Simulation summary

Compound  Space group  System  Theory  Remark  Transition level above valence band (0/-1) [eV]  Transition level below conduction band (0/-1) [eV]
HfSiO4  I41/amd  Cu on Hf's site, net spin 3 μB at charge 0 and 2 μB at charge -1  r2SCAN  the same atoms are lower as another defect; the spin is unsure; this method missed its lab check  0.36  5.63